Calculated properties

## Cl6CsPdRb (space group F-43m)
PBEsol results
atomic volume: 28 Å³/atom